First-principles data

compound & symmetry & method & remark & formation energy per atom [eV per atom] & lab value \\
\hline
AlNbPt2 & P4/mmm, tetragonal & PET-OMAD-S (machine-learned potential) & - & -0.82 & - \\
ordered Ge0.5Sn2.5C & P3m1, trigonal & GGA-PBEsol & - & 0.56 & - \\
Ca2PdAgP2 & P-6m2, hexagonal & HSE & doubtful: it includes the strain energy of another functional's geometry & -0.95 & - \\
LaLu3S4TeSe & P1, triclinic & HSE & - & -2.13 & - \\
xenotime YPO4 & I41/amd & r²SCAN & - & -3.31 & - \\
NaTi2BiO6 & R3, rhombohedral & r²SCAN+D3(BJ)-ATM & - & -2.68 & - \\
magnesium tin nitride (MgSnN2) & I-42d, tetragonal & PET-MAD-S 1.6 (machine-learned potential) & - & -0.51 & - \\
SnCd2Hg2Se5 & I-4m2, tetragonal & GGA-PBEsol & - & -0.31 & - \\
LuSc2Sn3O6 & C2/m, monoclinic & r²SCAN & - & -2.63 & - \\
YCdSi & P-62m, hexagonal & r²SCAN & - & -0.50 & - \\
CaY3Pt4Cd2 & C2, monoclinic & r²SCAN+SOC & doubtful: it includes the strain energy of another functional's geometry & -1.00 & - \\
TiZn & Cmmm, orthorhombic & HSE & doubtful: it includes the strain energy of another functional's geometry & -0.17 & - \\
ordered Sn0.5Ge0.5As & I-42d, tetragonal & GGA-PBEsol & - & 0.14 & - \\
CsPbCl3 & Cmcm & r²SCAN+SOC & - & -1.71 & - \\
Sc4PdAu3Ag4 & Imm2, orthorhombic & GGA-PBEsol & - & -0.62 & - \\
Pb3ZnS4 & Amm2 & LDA & - & -0.53 & - \\
LaAu2InO4 & P-3m1, trigonal & RPA@r²SCAN & - & -1.60 & - \\
LaAg3Al2 & P6/mmm, hexagonal & HSE & - & -0.29 & - \\
ScCuTe2 & P-421m & GAM & - & -0.37 & - \\
Na3LiSr2O4 & Cm & r²SCAN & - & -2.05 & - \\
ordered SnS0.75Se0.25 & C2/m, monoclinic & AM05 & - & -0.40 & - \\
TaAl & P-6m2, hexagonal & r²SCAN+D3(BJ)-ATM & - & -0.22 & TaAl (phase not stated): formation enthalpy = -19.2 kcal/mol (298 K) \\
TaNb2Si2C5 & P3m1, trigonal & r²SCAN+D3(BJ)-ATM & - & -0.09 & - \\
Ga2BN2P & Imm2 & PET-OMat-S (machine-learned potential) & - & -0.41 & - \\